Calculated properties

gas-phase insertion reaction of SiHCl with Al(CH3)2Cl giving Al(SiHClCH3)(CH3)Cl
functional: ωB97X-D3(BJ)
internuclear separation of the reacting Al–C bond in the first reactant: 1.94 angstrom
BO_Mayer(Al–C) of the reacting bond in reactant 1: 1.10
Al partial charge in the first reactant (Hirshfeld scheme): 0.58 e